Task: estimate the r2SCAN+rVV10 result for anti-K2NiF4-type Ba4Sb2O.
Answer: electrons per atom (filled shells, O 2p) 5.3 and band centre from the valence band top (filled shells, O 2p) -2.73 eV

Q: What does r2SCAN+rVV10 give for C2H3F2NO (P21/c)?
A: The electrons per atom (filled shells, N 2p) is 4.1, the band centre from the valence band top (filled shells, N 2p) is -4.78 eV, the electrons per atom (filled shells, F 2p) is 5.2 and the band centre from the valence band top (filled shells, F 2p) is -4.84 eV.

Task: estimate the DFT-r2SCAN result for monoclinic Pt4Y3Ca (Pm, monoclinic).
Answer: electrons per atom (filled shells, Y 4d) 2.0, band centre from the Fermi level (filled shells, Y 4d) -2.81 eV, electrons per atom (filled shells, Pt 5d) 9.1 and band centre from the Fermi level (filled shells, Pt 5d) -3.29 eV

Task: estimate the DFT-r2SCAN result for cubic ScLaF6 (Fm-3m, cubic).
Answer: electrons per atom (filled shells, F 2p) 5.6 and band centre from the valence band top (filled shells, F 2p) -0.90 eV

Task: estimate the DFT-r2SCAN result for hexagonal LiC6 (P6/mmm, hexagonal).
Answer: electrons per atom (filled shells, C 2p) 2.9 and band centre from the Fermi level (filled shells, C 2p) -8.08 eV

Q: What does DFT-r2SCAN give for orthorhombic RhEu3 (Pnma, orthorhombic)?
A: The electrons per atom (filled shells, Eu 5d) is 1.5, the band centre from the Fermi level (filled shells, Eu 5d) is -1.50 eV, the electrons per atom (filled shells, Eu 4f) is 6.8, the band centre from the Fermi level (filled shells, Eu 4f) is -0.41 eV, the electrons per atom (filled shells, Rh 4d) is 8.4 and the band centre from the Fermi level (filled shells, Rh 4d) is -2.09 eV.

Task: estimate the DFT-r2SCAN result for MnPt6In (Fm-3m).
Answer: electrons per atom (filled shells, In 5p) 2.2 and band centre from the Fermi level (filled shells, In 5p) -4.87 eV

Q: What does DFT-r2SCAN give for cubic palladium diselenide?
A: The electrons per atom (filled shells, Pd 4d) is 9.0, the band centre from the Fermi level (filled shells, Pd 4d) is -3.39 eV, the electrons per atom (filled shells, Se 4p) is 4.2 and the band centre from the Fermi level (filled shells, Se 4p) is -4.50 eV.

Q: What does DFT-r2SCAN give for orthorhombic AuCu3Ba2 (Fmmm, orthorhombic)?
A: The electrons per atom (filled shells, Ba 5p) is 6.0, the band centre from the Fermi level (filled shells, Ba 5p) is -13.97 eV, the electrons per atom (filled shells, Cu 3d) is 9.9, the band centre from the Fermi level (filled shells, Cu 3d) is -2.83 eV, the electrons per atom (filled shells, Au 5d) is 9.8 and the band centre from the Fermi level (filled shells, Au 5d) is -4.91 eV.

Q: What does r2SCAN+U give for rhombohedral FeRaO3 (R3m, rhombohedral)?
A: The electrons per atom (filled shells, Fe 3d) is 5.7, the band centre from the valence band top (filled shells, Fe 3d) is -5.10 eV, the electrons per atom (filled shells, O 2p) is 5.1 and the band centre from the valence band top (filled shells, O 2p) is -1.96 eV.

Q: What does r2SCAN+rVV10 give for LiCeBiS4 (Imma)?
A: The electrons per atom (filled shells, S 3p) is 4.6 and the band centre from the valence band top (filled shells, S 3p) is -1.84 eV.

Task: estimate the r2SCAN+rVV10 result for Tl2PuBr6 (P-31m).
Answer: electrons per atom (filled shells, Br 4p) 5.2 and band centre from the valence band top (filled shells, Br 4p) -1.91 eV

Q: What does DFT-r2SCAN give for monoclinic BiSn2In8 (C2/m, monoclinic)?
A: The electrons per atom (filled shells, In 5s) is 1.3, the band centre from the Fermi level (filled shells, In 5s) is -4.59 eV, the electrons per atom (filled shells, In 5p) is 1.7, the band centre from the Fermi level (filled shells, In 5p) is -3.56 eV, the electrons per atom (filled shells, Sn 5s) is 1.5 and the band centre from the Fermi level (filled shells, Sn 5s) is -6.77 eV.

Q: What does DFT-r2SCAN give for orthorhombic In3Ag2Ba8 (Cmmm, orthorhombic)?
A: The electrons per atom (filled shells, In 5p) is 3.1 and the band centre from the Fermi level (filled shells, In 5p) is -0.93 eV.

Task: estimate the r2SCAN+rVV10 result for orthorhombic CuGdSrTe2S (Cmcm, orthorhombic).
Answer: electrons per atom (filled shells, Gd 5d) 2.0, electrons per atom (filled shells, Gd 4f) 7.1, band centre from the valence band top (filled shells, Gd 4f) -5.23 eV, electrons per atom (filled shells, Cu 3d) 9.8, band centre from the valence band top (filled shells, Cu 3d) -2.20 eV and electrons per atom (filled shells, Te 5s) 1.8

Task: estimate the DFT-r2SCAN result for orthorhombic RuK2OF4 (Pbam, orthorhombic).
Answer: electrons per atom (filled shells, F 2p) 5.6 and band centre from the valence band top (filled shells, F 2p) -4.40 eV